Calculated properties

The band of the umbrella of CH3 bonded to N (4 modes per cell) at the reacting site after the step O-Mo(NMe2)3* → O-MoH(NMe2)2* + MeN=CH2 (earlier: Mo(NMe2)4 binds at O-H and loses NMe2 as HNMe2) on hydroxylated α-cristobalite SiO$_{2}$(101) (single silanols, 4.9 OH/nm²) (in-plane cell area of 1.6 nm²) was studied in rev-vdW-DF2 (remark: such values missed their lab check in r2SCAN+rVV10; the product may have lower forms), where its intensity-weighted mean harmonic frequency equals 1389 1/cm.

Within GGA-PBEsol, the band of the antisymmetric C-H stretch of CH2 bonded to C and Zn (mixed with the antisymmetric C-H stretch of CH3 bonded to C; one mode per cell) at the reacting site after the step O-SiMe3* + ZnEt2 → O-ZnEt* + SiMe3Et (earlier: SiMe3(NMe2) binds at O-H and loses NMe2 as HNMe2) on hydroxylated α-Al2O3(0001), with 15.3 bridging OH per nm² (1.4 nm² cell) (remark: such values missed their lab check in r2SCAN+rVV10; another conformer than in r2SCAN+rVV10; the product may have lower forms) is found to have a vibrational frequency in the harmonic approximation of 3001 1/cm.